First-principles data

r2SCAN meta-GGA gives PdPtNi4Mn2 (space group Pmmm) (+1.5% biaxial strain in the (001) plane) a longest distance from Pd to its first shell of neighbours of 2.644 Å and a strain normal to the (001) plane of -1.658 %.
r2SCAN meta-GGA gives MgPd3 (space group Pmmn) (at 6 GPa) a longest distance from Pd to its first shell of neighbours of 2.799 Å and a change in volume of -3.749 %.
r2SCAN meta-GGA predicts that Pd3S (space group Cmcm) (-1% biaxial strain in the (010) plane) has a longest distance from Pd to its first shell of neighbours of 2.378 Å and a strain normal to the (010) plane of 0.955 %.
r2SCAN meta-GGA predicts that BaAg2Pd (space group Cmcm) (-0.8% biaxial strain in the (100) plane) has a longest distance from Pd to its first shell of neighbours of 3.326 Å and a strain normal to the (100) plane of 0.602 %.